Computed values

When PtIn₂/4H-SiC (0001) is calculated with r²SCAN with HSE06 band edges (remark: this method failed its lab check), the barrier height Φ_Bn is 1.49 eV and the barrier height Φ_Bp is 1.64 eV.

When a Mg₃Al gate on HfO₂ is calculated with r²SCAN with HSE06 band edges (remark: a learned potential made the glass; doubtful), the barrier height Φ_Bp is 4.556 eV.

When Ta₂Co/AlGaAs₂ (001) is calculated with r²SCAN with HSE06 band edges (remark: this method failed its lab check), the barrier height Φ_Bn is 1.00 eV and the barrier height Φ_Bp is 0.74 eV.

When W(110) on TiSi2(010) (C49 structure) is calculated with r²SCAN+rVV10, the equilibrium interfacial distance d_0 is 1.93 Å.

When an In₀.₁₈₇₅Ga₀.₈₁₂₅As₀.₄₃₇₅Sb₀.₅₆₂₅/In₀.₃₁₂₅Al₀.₅₆₂₅Ga₀.₁₂₅Sb heterostructure on GaSb(001) is calculated with HSE06 + spin-orbit coupling, the conduction band discontinuity ΔE_c (positive if higher in In₀.₃₁₂₅Al₀.₅₆₂₅Ga₀.₁₂₅Sb) is 0.908 eV, the valence band discontinuity ΔE_v (positive if higher in In₀.₁₈₇₅Ga₀.₈₁₂₅As₀.₄₃₇₅Sb₀.₅₆₂₅) is 0.009 eV, the calculated band gap E_g of In₀.₁₈₇₅Ga₀.₈₁₂₅As₀.₄₃₇₅Sb₀.₅₆₂₅ is 0.240 eV and the calculated band gap E_g of In₀.₃₁₂₅Al₀.₅₆₂₅Ga₀.₁₂₅Sb is 1.157 eV.

We ran r²SCAN+rVV10 on In(101) on HfO2(101) (tetragonal zirconia structure) (remark: this method failed a lab check: a work of adhesion's change between two substrates) and found that its work of separation is 0.54 J m⁻², its adhesion work (no more than twice the surface energy of the metal) is 0.54 J m⁻² and its contact angle θ is 88 °.

When Ge₂Sb₂Te₅ (0001) with a Nb₃Au (111) overlayer is calculated with r²SCAN+rVV10, the minimum interfacial distance is 2.80 Å and the interface dipole potential step ΔV is -0.80 eV.

We ran r²SCAN+rVV10 on R-3m RbLuS2(0001) on R-3m BaSiF6(11-20) and found that its work of separation is 0.21 J m⁻², its minimum interfacial distance is 2.83 Å and its interface dipole potential step ΔV is -0.32 eV.

When LaNi₂ (110) with a RuAl (110) overlayer is calculated with r²SCAN+rVV10, the work of separation is 3.66 J m⁻², the minimum interfacial distance is 2.35 Å and the work function of RuAl minus that of LaNi₂ is 2.10 eV.

When Pc Ag2ZnSiO4(010) on P42/nmc ZrO2(100) is calculated with r²SCAN+rVV10, the work of separation is 1.82 J m⁻², the minimum interfacial distance is 1.95 Å and the interface dipole potential step ΔV is 0.62 eV.

We ran r²SCAN+rVV10 on AgTaF₆ (001) with a Lu₂O₃ (100) overlayer and found that its work of separation is 1.95 J m⁻², its minimum interfacial distance is 1.84 Å and its interface dipole potential step ΔV is -0.33 eV.

When YN (100) with a SrBi₂Ta₂O₉ (100) overlayer is calculated with r²SCAN+rVV10, the work of separation is 1.60 J m⁻², the minimum interfacial distance is 2.25 Å and the interface dipole potential step ΔV is 0.87 eV.

We ran r²SCAN+rVV10 on the AgAlS₂ (101)/CuAlSe₂ (101) heterojunction (remark: not checked against measurements) and found that its valence band discontinuity ΔE_v (positive if higher in AgAlS₂) is -1.16 eV and its conduction band discontinuity ΔE_c (positive if higher in AgAlS₂) is -0.16 eV.

We ran r²SCAN+rVV10 with HSE06 band edges on TbHg (110) on top of As₂Se₃ (010) (remark: this method failed a lab check: a barrier's change between two metals on one substrate; 4f levels left out) and found that its barrier height Φ_Bn is 0.93 eV and its barrier height Φ_Bp is 1.03 eV.

We ran r²SCAN+rVV10 on MgS (100) with an AgInS₂ (103) overlayer and found that its work of separation is 0.49 J m⁻², its minimum interfacial distance is 2.43 Å and its interface dipole potential step ΔV is 1.61 eV.

When a HfO₂ gate dielectric on InP is calculated with r2SCAN (remark: a learned potential made the glass; this method failed its lab check), the volumetric mass density of the gate dielectric is 8.912 g cm⁻³ and the optical permittivity of the dielectric is 4.128.